* the gas-phase dissociative ionization e⁻ + InMe2(NHtBu) → InMe2 + NHtBu⁺ (rearranged) + 2 e⁻: ωB97M-V//ωB97X-D3(BJ) (remark: not checked against measurements) minimum energy thermochemically required for the reaction at 0 K 7.94 eV
* the gas-phase ion-pair formation e⁻ + GaH(NH2)2 → GaH(NH2)⁺ + NH2⁻ + e⁻: r2SCAN-D4//ωB97X-D3(BJ) (remark: not checked against measurements) minimum energy thermochemically required for the reaction at 0 K 10.05 eV
* IGZO (ZnInGaO4) (R3m, no. 160), point defect Ag_{In}: DD-RSH-CAM PL FWHM (300 K, hole capture, initial charge -1) 0.57 eV
* CO2 adsorbed on the α-cristobalite SiO2 (101) surface with 2.4 OSiMe3 nm⁻² and 2.4 OH nm⁻², associative (non-dissociative) adsorption at 0.61 nm⁻²: HSE06-D3//r2SCAN+rVV10 (remark: not checked against measurements; one of several forms of this termination; at best metastable, as a reacted form is lower in r2SCAN+rVV10) adsorption energy E_ads (negative = exothermic) -0.35 eV
* rutile germanium(IV) oxide, point defect V_{Ge}, charge 0, spin 1, about Cs symmetry, nucleus: Ge with 6 O at 1.78 to 2.13 Å, 2.83 Å from the atom with the most spin: PBEsol on HSE06 geometries (remark: a lower, rearranged state exists; the state is in doubt; the ground state is unsure) spin density integrated over the atom's Voronoi cell 0.015 electrons
* elemental tantalum (Ta) (Im-3m, no. 229), substitutional Mo solute on the Ta site at a coherent (112) twin boundary, laterally displaced from the ideal structure: PBEsol on r2SCAN geometries (remark: not checked against measurements) segregation energy at the site closest to the fault plane (negative = bound) 0.216 eV, segregation energy at the lowest-energy site near the fault (negative = bound) 0.000 eV
* Mo-terminated A15 Mo3Si(001) / 7 O atoms per nm² / Mo2Si-terminated A15 Mo3Si(001) junction, stacking from bottom to top, close-packed rows parallel: r²SCAN (remark: an idealized interface) mean Bader charge of the interlayer's O atoms -1.32 e, shortest O-Si contact 1.73 angstrom, shortest O-Mo contact 2.01 angstrom
* diplatinum silicide (Pt2Si) (I4/mmm, no. 139), off-center substitutional O at the Pt site: LAK + defect scattering theory (remark: not checked against measurements; spin-orbit coupling would change it) orientationally averaged specific residual resistivity (dilute limit) 12.5 μΩ cm per at.%